First-principles data

PET-OMat-S (machine-learned potential) gives Zn$_{3}$Hg$_{2}$STe$_{4}$ [R3m, No. 160] a softest optical mode frequency at q = 0 (negative if unstable) of 18.64 1/cm.

r²SCAN+rVV10 gives MnNbSe$_{3}$ [P2$_{1}$/m, No. 11] (remark: doubtful: this method may have relaxed the cell to another structure than the given one) a mean density of states in a window of roughly ±0.2 eV centred on E$_{F}$ of 0.539 states/eV per atom and a highest spin magnetic moment among all atomic sites of 4.097 μB.

DFT (r2SCAN) predicts that YGaPbSi [P4/mmm, No. 123] has a volume per atom of 22.2 Å3/atom.

DFT (r2SCAN) predicts that Ba$_{4}$Se$_{3}$ [R-3m, No. 166] has a formation enthalpy of -2.01 eV atom⁻¹.